| compound | symmetry | functional | calculated direct gap E_g,dir [eV] |
|---|---|---|---|
| Sr₂Ti₃O₈ | C2/m | DFT-LDA | 2.930 |